Within r²SCAN+rVV10, a neutral Si-site vacancy in tetragonal Cu2MnSiS4 (#121) (supercell size: 32 atoms) is found to have a net spin magnetization integrated over the cell of 16 Bohr magnetons and a largest single-site spin moment (m_max) of 4.280 Bohr magnetons.
Au-site Ag (12-fold site) in tetragonal MgAu5Al (#123) (1/20 substitution) was studied in mBEEF (remark: doubtful: it includes the strain energy of another functional's geometry), where its substitution energy equals 0.23 eV.
tetragonal ZrMoO4 (#141) was studied in DFT (LDA), where its magnetic moment per atom equals 0.33 Bohr magnetons per atom.
tetragonal Sr2PtAuN (#123) was studied in DFT-PBEsol, where its electronic density of states near the Fermi level (within about 0.4 eV) equals 0.428 states/eV per atom.